Calculated properties

Mo2Ta2O11(0001) in R-3m, rhombohedral by the study of adsorption in HSE06+D4 (starting from r2SCAN's structures) -> adsorption energy of OH by HSE06+D4 2.69 eV
ilmenite-type TiMnO3(0001), slab: large by the study of adsorption in HSE06+D4 (starting from r2SCAN's structures) -> adsorption energy of OH by HSE06+D4 0.61 eV
X1-La2SiO5(1 0 -1), slab: large by the study of adsorption in HSE06+D4 (starting from r2SCAN's structures) -> adsorption energy of OH by HSE06+D4 1.64 eV
Aurivillius-phase Ta2Bi2SrO9(1 0 0) in Cmc2_1, orthorhombic by the study of adsorption in HSE06+D4 (starting from r2SCAN's structures) -> adsorption energy of OH by HSE06+D4 2.01 eV